Calculated properties

A (110)-oriented film of WIr₂Al (approximately 10 Å thick, with Ag on the outermost Al sites) was studied in DFT (r2SCAN), where its N(E) within ~0.2 eV of EF equals 0.558 states/eV per atom. Within DFT (PBEsol), neutral Ga_Al (site 5 of 6) in GaAl₆P₆As (space group R3m, No. 160) (42-atom cell, chemical potentials of the pure elements) is found to have an E_f of 0.35 eV. ZrPdIn₅ (space group P4/mmm, No. 123) was studied in DFT (r2SCAN), where its N(E) within ~0.4 eV of EF equals 0.446 states/eV per atom. Within PBEsol+DMFT, K₄CoP₂ (space group R3̄m, No. 166) is found to have a highest long-lived on-site d-electron moment in the paramagnetic (PM) phase of 1.901 μ_B and a maximum short-time (τ = 0) d-shell moment of 2.034 μ_B.